DFT results

Calculations on orthorhombic Cu₃Au₃Ti₂ZrHf₃ in Cmm2 (ε = +2.4% along [001], all other strain components zero) with HISS yield a density of states within about 0.4 eV of the Fermi energy of 0.415 states/eV per atom, an energy relative to the unstrained structure of 6.440 meV/atom and an applied uniaxial stress (σ > 0 for tension) of 4.716 GPa.

Calculations on CrFe2Si in I4/mmm with optPBE-vdW yield a density of states within about 0.4 eV of the Fermi energy of 1.032 states/eV per atom, a spin polarization near EF of 78.14 % and a maximum atom-resolved spin moment of 1.334 μB.

Calculations on tetragonal InAu₂Ag in P4/mmm with r2SCAN-L yield a density of states within about 0.4 eV of the Fermi energy of 0.284 states/eV per atom.

With DFT-PBEsol, we obtain for monoclinic GaAuCuCa₂ in Cm a density of states within about 0.4 eV of the Fermi energy of 0.505 states/eV per atom, a Γ-point frequency of the computational cell's topmost phonon branch of 210.5 cm-1 and a mixing enthalpy with respect to Immm Ca₂Cu₂Ga and Immm Ca₂Au₂Ga of -19.24 meV/atom.